GGA-PBEsol run on diffusion of the interstitial C along the Σ5 (210)[001] symmetric tilt grain boundary in CsCl-type RuAl (remark: not checked against measurements) finished: segregation energy from the same defect in bulk RuAl (negative if bound) = -0.67 eV